Calculated properties

| Compound | Symmetry | System | Method | Work of adhesion to Al(001) by r2SCAN [J/m²] |
|---|---|---|---|---|
| Nb4O5 | Cmmm, orthorhombic | partner: Al(001) | DFT-r2SCAN | 1.21 |